Simulation summary

ScInSi2O7 (Imma), -2% biaxial strain in the (001) plane | r²SCAN | lattice constant a: 6.453 Å | lattice constant b: 6.556 Å | c lattice constant: 9.474 Å | ρ: 5.435 g/cm^3 | average nearest-neighbor distance: 1.834 Å | smallest first-neighbour distance of silicon: 1.748 Å
Nb1 Sb1 V2 (Cmcm, orthorhombic) | r²SCAN | ρ: 7.672 g/cm^3 | average nearest-neighbor distance: 2.557 Å | lattice constant a: 3.371 Å | lattice constant b: 10.45 Å | c lattice constant: 7.777 Å | average distance from the Sb site to its 9 nearest neighbors: 2.786 Å
Cu9In2Ge (P4/mmm), +1% biaxial strain in the (110) plane | optB88-vdW | average DOS within approximately ±0.4 eV of the Fermi level: 0.307 states/eV per atom
Cu2 Mg1 O6 Zn3 (P31m, trigonal) | BLYP | average DOS within approximately ±0.4 eV of the Fermi level: 0.633 states/eV per atom | maximum local spin moment: 0.000 μB
C<sub>16</sub>H<sub>28</sub>CuN<sub>2</sub>O<sub>2</sub> (C2/c, monoclinic), -1.5% biaxial strain in the (100) plane | HSE06+D3 (remark: doubtful) | hole effective mass m<sub>h</sub>* harmonically averaged over directions: 5.359 m0
In1 O4 Ru1 (P2<sub>1</sub>/c, monoclinic), +1.5% biaxial strain in the (001) plane | r²SCAN | atomic volume: 12.0 Å³/atom
Ag1 Ga1 Ni1 Sc1 (P-3m1, trigonal) | GGA-PBEsol | calculated bandgap: 0.00 eV
Br1 Pd1 Se1 (C2/m, monoclinic) | TPSSh | calculated bandgap: 1.24 eV